Computed values

| Formula | Symmetry | Functional | Remark | Phonon-limited resistivity at 300 K [μΩ cm] |
|---|---|---|---|---|
| Ti6InSn | P-6m2 | r2SCAN | - | 93.7 |
| Al9NbTa2 | Fmmm | PBEsol | doubtful | 24.3 |
| RhTa4Zr | P4/mmm | r2SCAN | - | 41.8 |
| Al4IrNi2Pt | Pmm2 | PBEsol | - | 12.0 |